Calculated properties

[GGA-PBEsol] Zr4Lu in I4/m: stiffness matrix element C33 = 107.9 GPa, stiffness matrix element C44 = 47.38 GPa, Drude ħω_p (rms average over x, y and z) = 4.804 eV, ωp (basal plane) = 4.804 eV, c-axis Drude plasma frequency = 4.804 eV, direction-averaged resistivity scaling figure of merit (ρ0λ) = 8.411 10⁻¹⁶ Ω m²
[LDA] Sr2PBr in I41/amd: stiffness matrix element C33 = 61.34 GPa, stiffness matrix element C44 = 17.43 GPa, ω_max(Γ) of the simulation cell = 261.8 1/cm, Poisson's ratio (Hill) = 0.237, longitudinal acoustic velocity (polycrystalline average) = 4.194 km/s, S-wave velocity of the polycrystalline material = 2.461 km/s
[GGA-PBEsol] Ru5Ag2 in I4/mmm: stiffness matrix element C33 = 310.3 GPa, stiffness matrix element C44 = 110.8 GPa, Poisson's ratio (Hill) = 0.289, longitudinal acoustic velocity (polycrystalline average) = 5.658 km/s, S-wave velocity of the polycrystalline material = 3.081 km/s, Debye temperature (elastic) = 421.6 K
[GGA-PBEsol] In2AuBaSi in I4mm: stiffness matrix element C33 = 103.5 GPa, stiffness matrix element C44 = 38.90 GPa, Drude ħω_p (rms average over x, y and z) = 4.268 eV, ωp (basal plane) = 4.848 eV, c-axis Drude plasma frequency = 2.762 eV, direction-averaged resistivity scaling figure of merit (ρ0λ) = 20.51 10⁻¹⁶ Ω m²
[GGA-PBEsol] Tl3CuSb2Te2 in P-4m2: stiffness matrix element C33 = 51.78 GPa, stiffness matrix element C44 = 20.49 GPa, Poisson's ratio (Hill) = 0.336, longitudinal acoustic velocity (polycrystalline average) = 2.883 km/s, S-wave velocity of the polycrystalline material = 1.434 km/s, Debye temperature (elastic) = 148.4 K
[GGA-PBEsol] Ge3C in P-4m2: stiffness matrix element C33 = 183.1 GPa, stiffness matrix element C44 = 84.26 GPa, Poisson's ratio (Hill) = 0.234, Vickers hardness (empirical model) = 9.922 GPa, longitudinal acoustic velocity (polycrystalline average) = 5.779 km/s, S-wave velocity of the polycrystalline material = 3.404 km/s
[GGA-PBEsol] WZrTa2C3 in R3m: stiffness matrix element C33 = 486.1 GPa, stiffness matrix element C44 = 93.39 GPa, Poisson's ratio (Hill) = 0.309, longitudinal acoustic velocity (polycrystalline average) = 5.902 km/s, S-wave velocity of the polycrystalline material = 3.105 km/s, Debye temperature (elastic) = 447.7 K
[GGA-PBEsol] AgNb2C in P6_3/mmc: stiffness matrix element C33 = 267.7 GPa, stiffness matrix element C44 = 35.36 GPa, Poisson's ratio (Hill) = 0.343, longitudinal acoustic velocity (polycrystalline average) = 5.462 km/s, S-wave velocity of the polycrystalline material = 2.671 km/s, Debye temperature (elastic) = 363.8 K
[GGA-PBEsol] TlNi6Ta in P4/mmm: stiffness matrix element C33 = 286.1 GPa, stiffness matrix element C44 = 109.0 GPa, Poisson's ratio (Hill) = 0.298, longitudinal acoustic velocity (polycrystalline average) = 5.149 km/s, S-wave velocity of the polycrystalline material = 2.761 km/s, Debye temperature (elastic) = 396.7 K
[rVV10] TiGaO in P4/nmm: stiffness matrix element C33 = 534.7 GPa, stiffness matrix element C44 = 41.70 GPa, Poisson's ratio (Hill) = 0.308
[GGA-PBEsol] MgCdCaSi2 in I-4m2: stiffness matrix element C33 = 104.7 GPa, stiffness matrix element C44 = 5.30 GPa, Poisson's ratio (Hill) = 0.390
[GGA-PBEsol] Ti5WC4Si2 in P3m1: stiffness matrix element C33 = 384.1 GPa, stiffness matrix element C44 = 182.5 GPa, Poisson's ratio (Hill) = 0.213, longitudinal acoustic velocity (polycrystalline average) = 8.136 km/s, S-wave velocity of the polycrystalline material = 4.911 km/s, Debye temperature (elastic) = 712.3 K
[GGA-PBEsol] GaMo4Ge in P4/mmm: stiffness matrix element C33 = 338.0 GPa, stiffness matrix element C44 = 63.06 GPa, Drude ħω_p (rms average over x, y and z) = 4.865 eV, ωp (basal plane) = 4.796 eV, c-axis Drude plasma frequency = 5.000 eV, direction-averaged resistivity scaling figure of merit (ρ0λ) = 10.15 10⁻¹⁶ Ω m²
[GGA-PBEsol] Ca2Ir2GaSi in P4mm: stiffness matrix element C33 = 88.44 GPa, stiffness matrix element C44 = 38.06 GPa, Drude ħω_p (rms average over x, y and z) = 3.111 eV, ωp (basal plane) = 3.237 eV, c-axis Drude plasma frequency = 2.842 eV, direction-averaged resistivity scaling figure of merit (ρ0λ) = 20.54 10⁻¹⁶ Ω m²
[GGA-PBEsol] Zr2LuN3 in I4/mmm: stiffness matrix element C33 = 512.0 GPa, stiffness matrix element C44 = 149.0 GPa, Drude ħω_p (rms average over x, y and z) = 6.708 eV, ωp (basal plane) = 7.250 eV, c-axis Drude plasma frequency = 5.463 eV, direction-averaged resistivity scaling figure of merit (ρ0λ) = 10.21 10⁻¹⁶ Ω m²
[GGA-PBEsol] Al3In3P5Sb in P3m1: stiffness matrix element C33 = 131.7 GPa, stiffness matrix element C44 = 27.11 GPa, Poisson's ratio (Hill) = 0.303, Vickers hardness (empirical model) = 4.570 GPa, longitudinal acoustic velocity (polycrystalline average) = 5.155 km/s, S-wave velocity of the polycrystalline material = 2.738 km/s
[GGA-PBEsol] TaTi7C4 in R3m: stiffness matrix element C33 = 310.6 GPa, stiffness matrix element C44 = 62.93 GPa, Poisson's ratio (Hill) = 0.295, longitudinal acoustic velocity (polycrystalline average) = 6.441 km/s, S-wave velocity of the polycrystalline material = 3.473 km/s, Debye temperature (elastic) = 489.8 K
[HSE] SrAg4P2 in R-3m: stiffness matrix element C33 = 99.31 GPa, stiffness matrix element C44 = 23.92 GPa, Poisson's ratio (Hill) = 0.329, longitudinal acoustic velocity (polycrystalline average) = 3.880 km/s, S-wave velocity of the polycrystalline material = 1.960 km/s, Debye temperature (elastic) = 241.0 K
[GGA-PBEsol] Ag4Pd2Ba in I4/mmm: stiffness matrix element C33 = 168.3 GPa, stiffness matrix element C44 = 29.10 GPa, Poisson's ratio (Hill) = 0.360
[GGA-PBEsol] In3HfSc2 in P4/mmm: stiffness matrix element C33 = 123.8 GPa, stiffness matrix element C44 = 69.13 GPa, Drude ħω_p (rms average over x, y and z) = 3.809 eV, ωp (basal plane) = 4.170 eV, c-axis Drude plasma frequency = 2.960 eV, direction-averaged resistivity scaling figure of merit (ρ0λ) = 14.60 10⁻¹⁶ Ω m²
[GGA-PBEsol] LiAgGa2S4 in I-42m: stiffness matrix element C33 = 82.11 GPa, stiffness matrix element C44 = 26.05 GPa, Poisson's ratio (Hill) = 0.329, longitudinal acoustic velocity (polycrystalline average) = 4.781 km/s, S-wave velocity of the polycrystalline material = 2.412 km/s, Debye temperature (elastic) = 295.8 K
[GGA-PBEsol] Ga3ZnBa in I-4m2: stiffness matrix element C33 = 88.17 GPa, stiffness matrix element C44 = 45.39 GPa, Poisson's ratio (Hill) = 0.238, longitudinal acoustic velocity (polycrystalline average) = 3.995 km/s, S-wave velocity of the polycrystalline material = 2.341 km/s, Debye temperature (elastic) = 278.6 K
[BEEF-vdW] Zn2Cu2La in I4/mmm: stiffness matrix element C33 = 80.61 GPa, stiffness matrix element C44 = 28.84 GPa, Poisson's ratio (Hill) = 0.408, longitudinal acoustic velocity (polycrystalline average) = 3.527 km/s, S-wave velocity of the polycrystalline material = 1.391 km/s, Debye temperature (elastic) = 175.5 K
[GGA-PBEsol] WTaSi2C4 in P3m1: stiffness matrix element C33 = 456.9 GPa, stiffness matrix element C44 = 52.69 GPa, Poisson's ratio (Hill) = 0.325, longitudinal acoustic velocity (polycrystalline average) = 6.457 km/s, S-wave velocity of the polycrystalline material = 3.291 km/s, Debye temperature (elastic) = 482.2 K
[HSE] AlCo3Ti2 in R-3m: stiffness matrix element C33 = 357.6 GPa, stiffness matrix element C44 = 60.79 GPa, Poisson's ratio (Hill) = 0.291, longitudinal acoustic velocity (polycrystalline average) = 6.835 km/s, S-wave velocity of the polycrystalline material = 3.709 km/s, Debye temperature (elastic) = 531.8 K
[GGA-PBEsol] ZnHfMg in P4/nmm: stiffness matrix element C33 = 88.49 GPa, stiffness matrix element C44 = 70.22 GPa, Drude ħω_p (rms average over x, y and z) = 4.493 eV, ωp (basal plane) = 4.883 eV, c-axis Drude plasma frequency = 3.587 eV, direction-averaged resistivity scaling figure of merit (ρ0λ) = 13.24 10⁻¹⁶ Ω m²
[GGA-PBEsol] VWTiC3 in P3m1: stiffness matrix element C33 = 549.9 GPa, stiffness matrix element C44 = 238.7 GPa, Poisson's ratio (Hill) = 0.232, longitudinal acoustic velocity (polycrystalline average) = 8.141 km/s, S-wave velocity of the polycrystalline material = 4.809 km/s, Debye temperature (elastic) = 746.1 K
[GGA-PBEsol] GaAg3La in I4mm: stiffness matrix element C33 = 112.9 GPa, stiffness matrix element C44 = 32.32 GPa, Drude ħω_p (rms average over x, y and z) = 4.743 eV, ωp (basal plane) = 4.638 eV, c-axis Drude plasma frequency = 4.946 eV, direction-averaged resistivity scaling figure of merit (ρ0λ) = 12.05 10⁻¹⁶ Ω m²
[GGA-PBEsol] VHf3C2N2 in P4mm: stiffness matrix element C33 = 570.0 GPa, stiffness matrix element C44 = 152.2 GPa, Poisson's ratio (Hill) = 0.216, longitudinal acoustic velocity (polycrystalline average) = 6.483 km/s, S-wave velocity of the polycrystalline material = 3.903 km/s, Debye temperature (elastic) = 574.2 K
[r²SCAN] InSc2N3 in P-3m1: stiffness matrix element C33 = 401.3 GPa, stiffness matrix element C44 = 107.2 GPa, Poisson's ratio (Hill) = 0.237, longitudinal acoustic velocity (polycrystalline average) = 8.094 km/s, S-wave velocity of the polycrystalline material = 4.749 km/s, Debye temperature (elastic) = 687.1 K
[GGA-PBEsol] ordered Zr0.5Ti0.5C in P-3m1: stiffness matrix element C33 = 416.1 GPa, stiffness matrix element C44 = 206.6 GPa, Poisson's ratio (Hill) = 0.222, longitudinal acoustic velocity (polycrystalline average) = 8.861 km/s, S-wave velocity of the polycrystalline material = 5.297 km/s, Debye temperature (elastic) = 778.9 K
[GGA-PBEsol] Ga2PdY3 in P4/mmm: stiffness matrix element C33 = 102.6 GPa, stiffness matrix element C44 = 43.02 GPa, Poisson's ratio (Hill) = 0.307, longitudinal acoustic velocity (polycrystalline average) = 4.384 km/s, S-wave velocity of the polycrystalline material = 2.314 km/s, Debye temperature (elastic) = 276.7 K